Simulation summary

| Compound | System | Functional | Remark | Reaction energy (final less initial state) [eV] |
|---|---|---|---|---|
| silicon dangling-bond defect with one germanium, one oxygen and one silicon neighbor close to the interface of SiO2 on Si0.5Ge0.5(001) strained to the silicon lattice constant | 0.7 Å into the Si0.5Ge0.5 from interface 2, total charge 0, reaction: Si• + HF → Si-F + H | r²SCAN | one path at one site in one model; the released atom ends up bonded, not free; an end point may not be fully relaxed; the path dips below its start; the path dips below its end; not checked against measurements | -1.04 |
| an O vacancy near the interface of SiO2 on the polar faces of Al0.25Ga0.75N | 5.9 Å into the amorphous SiO2 from interface 1, the metal face, (0001), of Al0.25Ga0.75N against SiO2, total charge 0, reaction: among the atoms of Si-Si + a free H atom, a step that forms Si-H | RPBE | one path at one site in one model; the start was held apart, and is no minimum; not checked against measurements | -2.99 |
| Ge dangling bond back-bonded to two Ge and one O near the GeO2/Ge(001) interface | 0.9 Å into the Ge from interface 1, total charge 0, reaction: among the atoms of Ge-H + HCl, a step that breaks Ge-H and O-H and forms Ge-Cl and H-H | r²SCAN | one path at one site in one model; the products have a lower arrangement; not checked against measurements | 0.98 |
| a Si dangling bond (backed by one Ge, one O and one Si) near the interface of HfO2/SiO2 on Si0.5Ge0.5(001) strained to Si | 0.7 Å into the Si0.5Ge0.5 from interface 1, the upper (001) face of Si0.5Ge0.5 against SiO2, total charge 0, reaction: among the atoms of Si• + H2S, a step that breaks Ge-Si, Hf-S and S-H and forms Si-H and Si-S | RPBE | one path at one site in one model; not checked against measurements | -0.06 |
| Ge dangling bond back-bonded to three Ge atoms near the Al2O3/Ge(001) interface | 0.7 Å into the Ge from interface 1, the upper (001) face of Ge against Al2O3, total charge 0, reaction: Ge-H + H2O → Ge-OH + H2 | HSE06 | one path at one site in one model; an end point may not be fully relaxed; the path dips below its start; not checked against measurements | 0.24 |
| O-vacancy defect near the interface between SiO2 and Si(001) | 0.0 Å into the Si from interface 1, total charge 0, reaction: among the atoms of Si-Si + HCl, a step that breaks Si-Si and Cl-H and forms Si-H, Si-H and Si-Cl | HSE06 | one path at one site in one model; not checked against measurements | 0.63 |
| Ge dangling bond back-bonded to two Ge and one O near the HfO2/Ge(001) interface | 0.4 Å into the Ge from interface 2, the lower (001) face of Ge against HfO2, total charge 0, reaction: Ge• + H2O → Ge-OH + H | HISS | one path at one site in one model; the start was held apart, and is no minimum; the released atom ends up bonded, not free; may include a change elsewhere in the stack; the path dips below its start; not checked against measurements | 0.42 |